Computed values

compound; space group; system; functional; μ(Ru) [Bohr magnetons]
Cu; Fm-3m, #225; Ru solute atom at the (111) surface, top-layer Ru_Cu substitution midway between A steps, unreconstructed (557) vicinal with 12.4 Å wide terraces, 1 Ru per 7.6 Å of step; DFT (PBEsol); 0.0